formula & symmetry & method & result \\
\hline
chalcopyrite MgSiP2 & - & strained cells' stresses (r²SCAN) & longitudinal elastic modulus (AMSET input) 129 GPa \\
RuB4(100) & #59 & DFT-r2SCAN & electron work function 5.04 eV \\
Ba2VCl6 & P21/c & DFT-r2SCAN & calculated density 3.56 g/cc; ΔE vs. competing phases 2 meV/atom; E_coh 4.37 eV per atom \\
LaAg2Sb2 & #63 & r²SCAN+rVV10 & bulk modulus K 71 GPa \\